First-principles data

We ran HSE on Ti$_2$WHfSi$_4$ in Pmm2 (remark: doubtful: it includes the strain energy of another functional's geometry) and found that its E$_f$ is -0.34 eV per atom. We ran GGA-PBEsol on FeTaF6 in Fm-3m and found that its K$_0$ is 75 GPa.